{"formula": "cubic BAs", "sg": "F-43m", "case": "Cl migration by the interstitial mechanism, path: the lowest for long-range travel, charge +1", "xc": "DFT-PBEsol", "remark": "not checked against measurements", "migration barrier [eV]": 1.57, "migration volume (positive if pressure raises the barrier) [Å³]": 1.6, "slope of the migration barrier with tensile biaxial strain in the (001) plane (minimum over orientations) [meV/%]": -90, "slope of the migration barrier with tensile biaxial strain in the (001) plane (maximum over orientations) [meV/%]": 118, "slope of the migration barrier with tensile strain under uniaxial stress along [110] (minimum over orientations) [meV/%]": -97, "slope of the migration barrier with tensile strain under uniaxial stress along [110] (maximum over orientations) [meV/%]": 81}
{"formula": "(111) surface of iridium with 25% of its fcc hollows occupied by oxygen in a 2×2 superstructure", "case": "surface Ir atom (bonded to 9 Ir, and to Cl of the adsorbate; 1.2 Å below the adsorbate-free surface's top heavy atom; one of 2 alike) beside intact adsorbed ZrCl4, surface coverage 0.98 nm⁻²", "xc": "r2SCAN on r2SCAN+rVV10 geometries", "Bader charge of Ir (ground state) [e]": 0.09, "Bader charge of Ir (with the core hole, counting its charge) [e]": -0.08}
{"formula": "adsorbate-free Si(001)-(2x1)", "case": "band of the Si-Si stretch of SiH2 bonded to C and Si (mixed with the motion of the slab's own bonds; one mode per cell) at the reacting site after the step SiH3CH3(g) → SiH2CH3* + H* (at the two atoms of one dimer (bare Si and bare Si)), lateral cell size 2.4 nm²", "xc": "rev-vdW-DF2", "remark": "the product may have lower forms", "mean length of the stretching bonds [Å]": 2.347}
{"formula": "H on O's site in a stack of monoclinic HfO2(010) between Pt(111) electrodes", "case": "1.7 Å from the electrode's outer plane at interface 1, at a site bonded to 2 Hf + 1 Pt, 9.4×10¹³ per cm²", "xc": "hybrid DFT (HSE06)", "remark": "one site in one model; run without spin", "number of Bader electrons that the electrode gains from the defect": 0.73, "Bader charge of the H atom [e]": -0.18}
{"formula": "Cl on a Co site at the Σ5 (310)[001] symmetric tilt grain boundary of CaF2-type CoSi2", "case": "1 solute atom per 0.89 nm²", "xc": "RPBE", "remark": "not checked against measurements; the host has moments that may be an artifact; the fracture surfaces are metastable", "Rice-Wang change in the work of separation per solute atom (negative if embrittling) (solute at its most stable site on either fracture surface) [eV]": -4.77}
{"formula": "HfZrO4", "sg": "P-1", "case": "Li at an interstitial site, alloy with ordered site occupancies", "xc": "r2SCAN with HSE06 band edges + a polaron self-interaction correction", "remark": "a lower state may be missing", "zero phonon line (hole capture at charge 0) [eV]": 4.88, "relaxation energy (hole capture at charge 0) [eV]": 0.66, "mean phonon energy (hole capture at charge 0) [meV]": 70, "lower bound on the Huang Rhys factor (hole capture at charge 0)": 9.5, "classical barrier to nonradiative capture (hole capture at charge 0) [eV]": 6.69, "emission width at 300 K (hole capture at charge 0) [eV]": 0.54}
{"formula": "amorphous In-Ga-Zn oxide (In:Ga:Zn = 1:3:2)", "case": "O atom (bonded to 1 Ga and 2 Zn; 3.14 Å from the defect) at an O vacancy (charge +2; the missing O was bonded to 1 In, 1 Ga and 1 Zn; nearest metals Zn at 2.4 Å, In at 2.5 Å, Ga at 2.8 Å, Zn at 3.1 Å and Zn at 3.3 Å)", "xc": "LAK on r2SCAN geometries", "remark": "such values missed their lab check; a learned potential made the glass; the sign means little, as η is near 1", "quadrupole coupling C_Q of ¹⁷O [MHz]": -4.01}
{"formula": "AlAs", "case": "substitutional Ba impurity at the Al site", "xc": "DD-RSH-CAM", "remark": "this method missed its lab check on levels", "zero phonon line (hole capture at charge -1) [eV]": 1.27, "relaxation energy (hole capture at charge -1) [eV]": 0.27, "mean phonon energy (hole capture at charge -1) [meV]": 27, "lower bound on the Huang Rhys factor (hole capture at charge -1)": 10.0, "classical barrier to nonradiative capture (hole capture at charge -1) [eV]": 0.92, "emission peak if radiative (hole capture at charge -1) [eV]": 1.00}
{"formula": "the gas-phase dissociation Ta(NEt)I3⁺ → Ta(NEt)I2⁺ + I", "xc": "ωB97M-V//ωB97X-D3(BJ)", "remark": "not checked against measurements", "dissociation energy at 0 K [eV]": 1.95}
{"formula": "ZnO", "sg": "P63mc", "case": "As on O's site at the I1 stacking fault on (0001), charge -1", "xc": "PBEsol on r2SCAN geometries", "remark": "not checked against measurements", "segregation energy (on the site nearest the fault plane, negative if bound, from the side of the polar fault on which the guest's energy is lower) [eV]": -0.039}
{"formula": "the gas-phase abstraction Ti(N(CH3)2)4 + H → Ti(CH3NCH2)(N(CH3)2)3 + H2", "xc": "transition-state theory with Eckart tunneling on ωB97M-V//ωB97X-D3(BJ)", "remark": "not checked against measurements", "log10 of the rate constant in cm³ molecule⁻¹ s⁻¹ (100 °C, high-pressure limit)": -12.0, "log10 of the rate constant in cm³ molecule⁻¹ s⁻¹ (200 °C, high-pressure limit)": -11.7, "log10 of the rate constant in cm³ molecule⁻¹ s⁻¹ (300 °C, high-pressure limit)": -11.4, "log10 of the rate constant in cm³ molecule⁻¹ s⁻¹ (400 °C, high-pressure limit)": -11.2}
{"formula": "Pt", "case": "Mg–vacancy pair moving on the Pt sublattice, path: the lowest for long-range travel", "xc": "DFT-PBEsol", "migration barrier [eV]": 1.33}
{"formula": "Ta(NtBu)(NEt2)3 adsorbed on amorphous Si3N4 with 4.3 NH2 and 4.3 NH per nm²", "case": "associative (non-dissociative) adsorption at 0.43 nm⁻²", "xc": "rev-vdW-DF2//r2SCAN+rVV10", "remark": "not checked against measurements; one small patch, and a learned potential made the glass; the surface is metastable, as it has a lower form", "adsorption energy (negative if bound) [eV]": -1.03}
{"formula": "clean (001)-oriented C54 TiSi2 surface", "case": "surface Si atom (bonded to Si and 4 Ti, and to Hf of the adsorbate; level with the adsorbate-free surface's top heavy atom; one of 2 alike) beside intact adsorbed HfI4, surface coverage 0.64 nm⁻²", "xc": "PBEsol ΔSCF on r2SCAN+rVV10 geometries", "remark": "its lab check passed, but had no case like this; the thin slab distorts; the surface is metastable, as it has a lower form", "core-level Si 2p3/2 binding energy (from the Fermi level, calibrated to one measured line) [eV]": 99.13, "core-level Si 2p3/2 binding-energy shift (relative to the substrate's own line) [eV]": -0.02}
{"formula": "I atom transfer from adsorbed MoI3 to the Si-terminated Mo3Si(110) surface, leaving MoI2*", "xc": "optB88-vdW//rev-vdW-DF2", "remark": "the same calculation in rev-vdW-DF2 missed its lab check", "activation barrier from the adsorbed reactant [eV]": 0.23}
{"formula": "clean (100)-oriented TiN surface", "case": "reaction Ru(dmbd)(CO)3 → Ru(CO)3* + dmbd* (Ru(dmbd)(CO)3 = tricarbonyl(2,3-dimethylbutadiene)ruthenium) at a full inhibitor layer of butanethiol (bound by BuSH → C4H9S* + ½ H2; 5.6 per nm²), 1.78 nm² slab cell, gas phase at 10 Pa", "xc": "transition-state theory on r2SCAN+rVV10", "remark": "not checked against measurements; from a constrained structure, not a true saddle; its electronic state is in doubt; the inhibitors move aside, over an unknown barrier; the reference layer relaxed to a lower form; with estimated vibrations", "log10 of the prefactor of the reaction from the adsorbed state in s⁻¹ (250 °C)": 11.1, "log10 of the rate constant of the reaction from the adsorbed state in s⁻¹ (250 °C)": -49.6}
{"formula": "polar-face SiO2/4H-SiC structure with one C atom near the interface replaced by Si", "case": "3.0 Å into the 4H-SiC from interface 2, the C face, (000-1), of 4H-SiC against SiO2, at a site bonded to 4 Si, Fermi level at the VBM of 4H-SiC, against Si and graphite", "xc": "DFT (r2SCAN)", "remark": "one site in one model; not checked against measurements", "formation energy (charge +1) [eV]": 3.21, "formation energy (charge 0) [eV]": 3.33, "formation energy (charge -1) [eV]": 6.22, "formation energy (charge -2) [eV]": 8.84}
{"formula": "GaN", "sg": "P63mc", "case": "periodically ordered alloy containing 1 In_Ga per 6 Ga lattice sites, WZ structure, P31m Ga5InN6 cell, charge state q = 0, (10-10)[-12-10] shear loading, other σij = 0", "xc": "DFT (r2SCAN)", "volume change (at 1.4% shear strain) [%]": 0.0, "volume change (at 3.5% shear strain) [%]": 0.0, "volume change (at 7% shear strain) [%]": -0.1, "volume change (at 10.5% shear strain) [%]": -0.3, "volume change (at 14% shear strain) [%]": -0.5, "volume change (at 17.5% shear strain) [%]": -0.9}
{"formula": "C2H2* dissociation to 2 CH* on the Si termination of TaSi2(10-12)", "xc": "optB88-vdW//rev-vdW-DF2", "remark": "the same calculation in rev-vdW-DF2 missed its lab check", "activation barrier from the adsorbed reactant [eV]": 0.83, "energy of the transition state relative to the gas-phase reactant [eV]": -1.74}
{"formula": "gas-phase reaction AsBr3 + H2O → AsBr2(OH) + HBr", "xc": "ωB97M-V//PBE0-D3(BJ)", "remark": "not checked against measurements; the barrier from the reactants' complex may be much higher", "activation enthalpy at 298 K (one step, from separated reactants) [kJ/mol]": 60.6, "Gibbs energy of activation at 298 K and 1 bar (one step, from separated reactants) [kJ/mol]": 103, "Gibbs energy of activation at 500 K and 1 bar (one step, from separated reactants) [kJ/mol]": 133, "Gibbs energy of activation at 700 K and 1 bar (one step, from separated reactants) [kJ/mol]": 162}
{"formula": "gaseous YHEt2", "case": "name: diethylhydridoyttrium", "xc": "binary-encounter-Bethe (BEB) theory on Hartree-Fock orbitals with an ωB97M-V threshold", "remark": "not checked against measurements; Hartree-Fock's electronic state may differ from DFT's", "total electron-impact ionization cross section at 10 eV [Å²]": 0.879, "total electron-impact ionization cross section at 12 eV [Å²]": 2.16, "total electron-impact ionization cross section at 15 eV [Å²]": 4.13, "total electron-impact ionization cross section at 20 eV [Å²]": 7.85, "total electron-impact ionization cross section at 30 eV [Å²]": 12.8, "total electron-impact ionization cross section at 50 eV [Å²]": 16.5}
{"formula": "gaseous BCl2I", "xc": "PBE0-D3(BJ)", "B-Cl distance (centre to ligand) [Å]": 1.735, "B-I distance (centre to ligand) [Å]": 2.118, "intrinsic atomic orbital charge on the central B [e]": -0.01, "Bader charge on the central B [e]": 1.61}
{"formula": "Mn at the Mo/TiN coincidence phase boundary, (110) plane of Mo against the Ti-terminated (111) plane of TiN", "case": "A = 0.98 nm² per solute, coincidence lattice of 14:13 surface meshes, azimuthal rotation 0.8°, TiN strained by 0.2% and -2.7%", "xc": "DFT (r2SCAN)", "remark": "not checked against measurements; an idealized interface, with no sites tried inside the TiN", "free-surface segregation energy from a substitutional site in bulk Mo (negative if bound) (solute on the Mo fracture surface) [eV]": -0.65}
{"formula": "Al2O3 with an amorphous structure", "case": "reaction Al-O + H2S → Al-SH + H-O of one molecule with one Al-O bond, post-reaction configuration for one typical 1.82 Å bond, original first shell of the attacked Al: 5 O, of the leaving O: 3 Al at 118° and 132° to the bond", "xc": "r2SCAN+rVV10", "remark": "a learned potential made the glass; other bonds change too; the attacked bond doesn't fully break", "Bader charge of the attacked Al [e]": 2.50, "Bader charge of the leaving O [e]": -1.52, "Bader charge of the molecule's S [e]": -1.13, "Bader charge of the transferred H [e]": 0.64}